crystal & symmetry & theory & result \\
\hline
MnAu6Ga & C2/m & r²SCAN & Au–Ga nearest-neighbor distance 2.60 Å; Mn–Au nearest-neighbor distance 2.78 Å; nearest-neighbour spacing d(Au–Au) 2.84 Å \\
Ga3 Ge2 La3 Pd1 & P-62m, No. 189 & r²SCAN & average interband contribution to Im(ε) in the 800–2500 nm range 27 \\